Crystal & Space group & Case & Method & Interatomic distance for the most elongated Mo–Mo neighbor pair under 11.2% tensile strain [Å] & Interatomic distance for the most elongated Mo–Mo neighbor pair under 12.5% tensile strain [Å] & Interatomic distance for the most elongated Mo–Mo neighbor pair under 13.8% tensile strain [Å] & Interatomic distance for the most elongated Mo–Mo neighbor pair under 15% tensile strain [Å] \\
\hline
Mo & Im-3m & ordered alloy with Cd on 1 of 16 Mo sites, neutral Mo15Cd cell of symmetry Pm-3m, in tension along [100], other stresses relaxed & r²SCAN & 3.671 & 3.729 & 3.789 & 3.842 \\